Calculations on h-ZrRuP in P-62m with PBE yield a theoretical density of 8.04 g/cm^3, a formation energy with respect to competing phases of 15 meV/atom, an E_coh of 6.61 eV/atom and a D(EF) of 0.78 per eV per atom.
Calculations on tetragonal Ce-Fe-Al compound Ce3Fe2Al13 in P-4m2 with r2SCAN yield a formation enthalpy of -0.24 eV/atom.
With r²SCAN+U, we obtain for rhombohedral Ac2MgVO6 (actinium magnesium vanadium oxide) in R-3 an atomic volume of 12.5 Å³/atom.
With r2SCAN, we obtain for monoclinic Sc-Ti-Ni-In compound Sc2Ti3Ni9In5 in C2 a magnetic moment of 0.00 μ_B/atom.
Calculations on monoclinic Sr2PdWO6 (strontium palladium tungsten oxide) in P21/c with r2SCAN yield a magnetic moment of 0.00 μ_B/atom.
With HSE06, we obtain for tetragonal LiTlZn2Te4 (lithium thallium zinc telluride) in I-42m a theoretical minimum vertical gap between the valence and conduction bands of 1.54 eV.
With r2SCAN, we obtain for tetragonal Li2HgS2 (lithium mercury sulfide) in P-4m2 a magnetic moment of 0.00 μ_B/atom.
With HSE06, we obtain for monoclinic Li3LuI6 (lithium lutetium iodide) in C2 a theoretical VBM–CBM gap of 4.34 eV.